## TaSbO₅ (Pm)
HSE06 results
theoretical VBM–CBM gap: 3.15 eV

## Fe3Pt2Ni3 (P4mm)
PBEsol results
theoretical VBM–CBM gap: 0.00 eV